{"formula": "rhombohedral potassium niobate", "sg": "No. 160", "case": "+1% equibiaxial strain in (10-10)", "xc": "vdW-DF", "theoretical min. direct gap [eV]": 3.045}
{"formula": "strontium molybdate", "sg": "No. 15", "case": "using the HgMoO4 cell parameters", "xc": "r²SCAN+D3(BJ)-ATM", "theoretical min. direct gap [eV]": 3.421}
{"formula": "potassium orthovanadate", "sg": "No. 121", "case": "-2% equibiaxial strain in (001)", "xc": "LC-ωPBE", "theoretical min. direct gap [eV]": 10.68}
{"formula": "ScTlGeI6", "sg": "No. 149", "xc": "GLLB-SC", "theoretical min. direct gap [eV]": 3.629}
{"formula": "MgCdSSe", "sg": "No. 156", "xc": "evGW0@r²SCAN", "theoretical min. direct gap [eV]": 2.590}
{"formula": "GaBiO4", "sg": "No. 65", "case": "shear strain of +4.5% between the [100] and [001] directions", "xc": "HSE06", "theoretical min. direct gap [eV]": 1.106, "E_strain [meV per atom]": 4.983, "τ [GPa]": 3.053}
{"formula": "YGaF6", "sg": "No. 225", "xc": "RS-DDH", "theoretical min. direct gap [eV]": 12.08}
{"formula": "AgAuHgSiSeTe3", "sg": "No. 1", "xc": "HSEsol", "theoretical min. direct gap [eV]": 0.615}